Simulation summary

PBE0@PBE predicts that WSeTe in P-6m2 has a calculated minimum direct energy gap of 1.847 eV.

MACE-MPA-0+D3(BJ) (machine-learned potential) predicts that Zn4TeSe3 in No. 160 has a VRH shear modulus G of 22.87 GPa, a Hill-averaged Young's modulus of 60.72 GPa, a C11 of 95.85 GPa, a C12 of 42.31 GPa, a C13 of 36.31 GPa and a C33 of 107.5 GPa.

DFT (PBEsol) gives Co3Pt2Ni3 in Pm (+3% uniaxial strain along [010]) a cell parameter a of 4.454 Å, a b lattice parameter of 2.658 Å, a c lattice constant of 8.274 Å, a calculated density of 12.83 g/cc, an avg. NN distance rNN of 2.464 Å and a minimum first-shell distance around Co of 2.414 Å.

HSE06@PBE gives a two-dimensional structure of W3S5Se (uniaxial Δa/a0 = +2.25%, with a the shortest lattice vector) (remark: doubtful) an electron affinity of 3.51 eV.

MACE-MPA-0 (machine-learned potential) predicts that ZnSbBiO in No. 129 (P = 3 GPa) (remark: doubtful: it relaxed to a cell whose proportions differ from the given one's by over 8%) has an average volume per atom of 20.3 Å3/atom.

revPBE predicts that a two-dimensional structure of ZnSiSe3 (remark: doubtful) has a work function of 4.88 eV.

HSE06@PBE predicts that W2MoO6 in P3m1 has a calculated energy band gap of 1.09 eV.

DFT (PBE) gives Cu2InAlO4 in P-3m1 a softest optical mode frequency at q = 0 (negative if unstable) of 50.64 cm^-1.

DFT (PBE) gives SrHfSb2Te2 in No. 99 (-2.25% (100) biaxial strain) an average of the two in-plane principal stresses (tension taken as positive) of -1.842 GPa.

DFT (r2SCAN) gives AuNi4In3 in No. 187 (P = 5 GPa) a net magnetic moment μ of 0.29 Bohr magnetons per atom.

rev-vdW-DF2 gives Sn2FeNbO6 in No. 25 (under uniaxial strain of -1.6% in the [010] direction) a longest Sn–neighbour distance in the first coordination sphere of 2.666 Å and a mean transverse normal strain of 0.757 %.

DFT (PBEsol) predicts that RbLaSn2O6 in No. 121 has an enthalpy of formation of -2.15 eV/atom.